We ran r2SCAN+rVV10 on monoclinic KNa3Tl2I6 (C2/m) and found that its average QTAIM atomic volume of K is 22.4 Å3, its average QTAIM atomic volume of Na is 10.4 Å3, its average QTAIM atomic volume of Tl is 33.5 Å3 and its average QTAIM atomic volume of I is 54.7 Å3.
We ran DFT (r2SCAN) on orthorhombic LiPd3Ga (Cmcm) and found that its interband imaginary permittivity ε″ at 0.5 eV is 43, its interband imaginary permittivity ε″ at 0.75 eV is 35, its interband imaginary permittivity ε″ at 1 eV is 32, its interband imaginary permittivity ε″ at 1.25 eV is 24, its interband imaginary permittivity ε″ at 1.5 eV is 18 and its interband imaginary permittivity ε″ at 2 eV is 12.